Na3Ga3SiSe8 (P4/nbm) was studied in r²SCAN+rVV10, where its magnetization M equals 0.00 μB per atom.
Within r²SCANh, BiSbO₃ (No. 14) is found to have a magnetization M of 0.00 μB per atom.
Zn₂GeTe₄ (No. 164) was studied in r²SCAN+rVV10, where its magnetization M equals 0.00 μB per atom.
Ga₂V₄O₉ (No. 165) was studied in DFT-HSE06, where its magnetization M equals 0.00 μB per atom.
La3GaHf5Se3S10 (C2/m) was studied in DFT-r2SCAN, where its magnetization M equals 0.00 μB per atom.
Within r²SCAN+U, CaY₈Mn₇O₂₄ (No. 2) is found to have a magnetization M of 0.68 μB per atom.
Within DFT-r2SCAN, Y₂ZnAl₃ (No. 69) is found to have a magnetization M of 0.00 μB per atom.
Ag₂Nb₂WO₈F₂ (No. 7) was studied in DFT-r2SCAN, where its magnetization M equals 0.00 μB per atom.
Ag₄PbMg₁₃In₂Te₂₀ (No. 82) was studied in r²SCANh, where its magnetization M equals 0.00 μB per atom.
ScNbF7 (P42nm) was studied in BEEF-vdW (remark: the magnetic order is undecided), where its magnetization M equals 0.00 μB per atom.
Within DFT-r2SCAN, NdMg12 (I4/mmm) (remark: 4f moments left out) is found to have a magnetization M of 0.00 μB per atom.
Sr₄Nb₅O₁₅ (No. 12) was studied in DFT-r2SCAN, where its magnetization M equals 0.00 μB per atom.
Within r²SCAN+rVV10, V₁₆Mo₁₆O₈₇Se (No. 160) is found to have a magnetization M of 0.00 μB per atom.
GeSi3C4 (P63mc) was studied in r²SCAN+rVV10, where its magnetization M equals 0.00 μB per atom.
Sc₂Hf₅NbN₈ (No. 164) was studied in DFT-r2SCAN, where its magnetization M equals 0.00 μB per atom.
Within DFT-r2SCAN, Sc6As5Te (C2/m) is found to have a magnetization M of 0.00 μB per atom.